With HSE06 on r2SCAN+rVV10 geometries, we obtain for polar orthorhombic (Pca21) ZrO2 with Gd on 12.5% of the cation sites and compensating vacancies on 3.12% of the O sites (clamped to the polar phase's (111) plane at 0% biaxial strain, in its own lowest orientation, one quasi-random Zr28Gd4O62 cell) (remark: not checked against measurements; a more distorted form of the stress-free polar phase is lower; 4f levels left out) a highest filled level relative to the polar Pca21 film's (aligned at the anions) of 0.00 eV and a lowest empty level relative to the polar Pca21 film's (aligned at the anions) of 0.00 eV.
With HSE06 on r2SCAN+rVV10 geometries, we obtain for monoclinic P21/c ZrO2 with 12.5% cation-site Sc doping and 3.12% of O sites vacant for charge compensation (in-plane cell vectors of the polar phase's (001) plane scaled by -2% biaxial strain, own orientation of lowest energy, one special quasi-random Zr28Sc4O62 cell) (remark: not checked against measurements; the polar phase is strongly distorted) a highest filled level relative to the polar Pca21 film's (aligned at the anions) of -0.18 eV and a lowest empty level relative to the polar Pca21 film's (aligned at the anions) of -0.36 eV.
Calculations on polar orthorhombic (Pca21) HfO2 with Be on 3.12% of the cation sites and compensating vacancies on 1.56% of the O sites (clamped to the polar phase's (001) plane at -2% biaxial strain, in its own lowest orientation, one quasi-random Hf31BeO63 cell) with HSE06 on r2SCAN+rVV10 geometries (remark: not checked against measurements) yield a highest filled level relative to the polar Pca21 film's (aligned at the anions) of -0.04 eV and a lowest empty level relative to the polar Pca21 film's (aligned at the anions) of -0.04 eV.
Calculations on tetragonal (P42/nmc) HfO2 with uncompensated vacancies on 1.56% of the O sites (clamped to the polar phase's (001) plane at 0% biaxial strain, in its own lowest orientation, Hf32O63 cell) with HSE06 on r2SCAN+rVV10 geometries (remark: not checked against measurements) yield a highest filled level relative to the polar Pca21 film's (aligned at the anions) of 0.13 eV and a lowest empty level relative to the polar Pca21 film's (aligned at the anions) of 0.03 eV.
Calculations on orthorhombic antipolar Hf0.5Zr0.5O2 (space group No. 61, Pbca) containing tin on 6.25% of its cation sites (in-plane cell vectors of the polar phase's (111) plane scaled by -2% biaxial strain, own orientation of lowest energy, one special quasi-random Hf15Zr15Sn2O64 cell) with HSE06 on r2SCAN+rVV10 geometries (remark: not checked against measurements) yield a highest filled level relative to the polar Pca21 film's (aligned at the anions) of -0.13 eV and a lowest empty level relative to the polar Pca21 film's (aligned at the anions) of -0.07 eV.
Calculations on the polar Pca2₁ phase of HfO2 with 6.25 cat.% Ca and compensating vacancies on 3.12% of O sites (in-plane cell vectors of the polar phase's (001) plane scaled by -2% biaxial strain, own orientation of lowest energy, one special quasi-random Hf30Ca2O62 cell) with HSE06 on r2SCAN+rVV10 geometries (remark: not checked against measurements) yield a highest filled level relative to the polar Pca21 film's (aligned at the anions) of -0.04 eV and a lowest empty level relative to the polar Pca21 film's (aligned at the anions) of -0.04 eV.
Calculations on the polar Pca2₁ phase of HfO2 with 12.5 cat.% Y and compensating vacancies on 3.12% of O sites (in-plane cell vectors of the polar phase's (111) plane scaled by -2% biaxial strain, own orientation of lowest energy, one special quasi-random Hf28Y4O62 cell) with HSE06 on r2SCAN+rVV10 geometries (remark: not checked against measurements) yield a highest filled level relative to the polar Pca21 film's (aligned at the anions) of 0.00 eV and a lowest empty level relative to the polar Pca21 film's (aligned at the anions) of 0.00 eV.
With HSE06 on r2SCAN+rVV10 geometries, we obtain for (Al,Ta)-codoped Hf0.5Zr0.5O2 in the non-polar Pbcn phase, with Al on 6.25% and Ta on 6.25% of cation sites (in-plane cell vectors of the polar phase's (001) plane scaled by -2% biaxial strain, own orientation of lowest energy, one special quasi-random Hf14Zr14Al2Ta2O64 cell) (remark: not checked against measurements) a highest filled level relative to the polar Pca21 film's (aligned at the anions) of -0.36 eV and a lowest empty level relative to the polar Pca21 film's (aligned at the anions) of 0.03 eV.
Calculations on m-phase ZrO2 with P21/c symmetry (film constrained in plane to the (011) net of the polar phase, biaxially strained by -2%, in its own energetically favored orientation) with HSE06 on r2SCAN+rVV10 geometries (remark: not checked against measurements) yield a highest filled level relative to the polar Pca21 film's (aligned at the anions) of -0.12 eV and a lowest empty level relative to the polar Pca21 film's (aligned at the anions) of -0.19 eV.
Calculations on HfO2 (polar orthorhombic, No. 29) doped with Y and Ta on 6.25% and 6.25% of the cation sites respectively (in-plane cell vectors of the polar phase's (001) plane scaled by +2% biaxial strain, own orientation of lowest energy, one special quasi-random Hf28Y2Ta2O64 cell) with HSE06 on r2SCAN+rVV10 geometries (remark: not checked against measurements) yield a highest filled level relative to the polar Pca21 film's (aligned at the anions) of -0.02 eV and a lowest empty level relative to the polar Pca21 film's (aligned at the anions) of 0.01 eV.
With HSE06 on r2SCAN+rVV10 geometries, we obtain for HfO2 (polar orthorhombic, No. 29) doped with La and Nb on 6.25% and 6.25% of the cation sites respectively (in-plane cell vectors of the polar phase's (001) plane scaled by 0% biaxial strain, own orientation of lowest energy, one special quasi-random Hf28La2Nb2O64 cell) (remark: not checked against measurements) a highest filled level relative to the polar Pca21 film's (aligned at the anions) of 0.00 eV and a lowest empty level relative to the polar Pca21 film's (aligned at the anions) of 0.00 eV.
Calculations on monoclinic P21/c ZrO2 with 6.25% cation-site Lu doping and 1.56% of O sites vacant for charge compensation (in-plane cell vectors of the polar phase's (001) plane scaled by 0% biaxial strain, own orientation of lowest energy, one special quasi-random Zr30Lu2O63 cell) with HSE06 on r2SCAN+rVV10 geometries (remark: not checked against measurements) yield a highest filled level relative to the polar Pca21 film's (aligned at the anions) of -0.09 eV and a lowest empty level relative to the polar Pca21 film's (aligned at the anions) of 0.14 eV.
With HSE06 on r2SCAN+rVV10 geometries, we obtain for Y-doped, O-deficient tetragonal ZrO2 (P42/nmc) with Y on 12.5% of cation sites and compensating vacancies on 3.12% of O sites (in-plane cell vectors of the polar phase's (001) plane scaled by +2% biaxial strain, own orientation of lowest energy, one special quasi-random Zr28Y4O62 cell) (remark: not checked against measurements; a more distorted form of the stress-free polar phase is lower; the tetragonal cell is distorted, and is tetragonal only on average) a highest filled level relative to the polar Pca21 film's (aligned at the anions) of -0.04 eV and a lowest empty level relative to the polar Pca21 film's (aligned at the anions) of 0.39 eV.
Calculations on the orthorhombic antipolar polymorph of Hf0.5Zr0.5O2 with Pbca symmetry (in-plane cell vectors of the polar phase's (101) plane scaled by -1% biaxial strain, own orientation of lowest energy, one special quasi-random Hf16Zr16O64 cell) with HSE06 on r2SCAN+rVV10 geometries (remark: not checked against measurements) yield a highest filled level relative to the polar Pca21 film's (aligned at the anions) of -0.12 eV and a lowest empty level relative to the polar Pca21 film's (aligned at the anions) of -0.17 eV.
With HSE06 on r2SCAN+rVV10 geometries, we obtain for monoclinic (P21/c) Hf0.5Zr0.5O2 with Be on 3.12% of the cation sites and compensating vacancies on 1.56% of the O sites (clamped to the polar phase's (111) plane at 0% biaxial strain, in its own lowest orientation, one quasi-random Zr16Hf15BeO63 cell) (remark: not checked against measurements; the monoclinic phase is strongly distorted) a highest filled level relative to the polar Pca21 film's (aligned at the anions) of -0.08 eV and a lowest empty level relative to the polar Pca21 film's (aligned at the anions) of 0.07 eV.